compound  symmetry  case  theory  E_form [eV/atom]  observed
monoclinic KCrF3  -  -  r2SCAN meta-GGA  -2.88  -
Ca2Pd9B5  #156  -  DFT (PBE)  -0.36  -
Ba4MnO5  Cmc21  -  r²SCAN+U  -2.64  -
Nd2Ru2Al2B  #139  -  DFT (PBE)  -0.53  -
Sb2S3  #8  -  HSE06+D3  -0.20  Sb2S3 (Pnma): formation enthalpy = -0.312 eV/atom (298 K)
ZrTaNi2Be2  #189  -  r2SCAN meta-GGA  -0.28  -
ThTi2Si2C  Pmmn  -  r2SCAN meta-GGA  -0.38  -
rock-salt AgCl  #225  -  r2SCAN meta-GGA  -0.62  formation enthalpy = -127 kJ/mol (298 K)
NdTlSb2  #63  spin polarization neglected  r²SCAN+rVV10  -0.67  -
Ti2HgH2  #139  -  rev-vdW-DF2  -0.33  -
Rb2BaCrSe4  #42  -  r2SCAN meta-GGA  -1.31  -
ScAlC  #63  -  r2SCAN meta-GGA  -0.37  -
LaGd3O4Cl4  #38  -  r2SCAN meta-GGA  -3.40  -
BaFe3O6  C2/m  -  r²SCAN+U  -1.86  -
FeNb2O6  P1  -  r²SCAN+U  -2.64  -
ScNi4As2  #136  -  r2SCAN meta-GGA  -0.61  -
Ba2PdZn3As4  P-4m2  no spin  r²SCAN+rVV10  -0.79  -
Ba2ZnUO6  #225  -  r2SCAN meta-GGA  -3.02  -
Rb2MgI4  #139  -  r2SCAN meta-GGA  -1.49  -
Mn7O12  P-1  -  r²SCAN+U  -1.91  -
Cs9Cr2P4H5  #139  -  r²SCAN+rVV10  -0.36  -
SiB2O5  P-6  -  r2SCAN meta-GGA  -2.66  -
Yb2YF7  #15  -  r²SCANh  -4.26  -
RbAcW2O8  #82  -  HSE06 hybrid DFT  -2.56  -